When a surface Ga atom (bonded to 3 N, and to F of the adsorbate; 0.1 Å below the adsorbate-free surface's top heavy atom) beside intact adsorbed BF3 on bare (10-10) face of GaN (surface coverage 1.01 nm⁻²) is calculated with r²SCAN+rVV10 (remark: partly dissociated, with a bond stretched by over 18%), the minimum bond distance r_min(Ga–N) is 1.84 Å, the length of the longest gallium–nitrogen bond is 1.94 Å and the r(Ga_surf–F_ads) is 1.97 Å.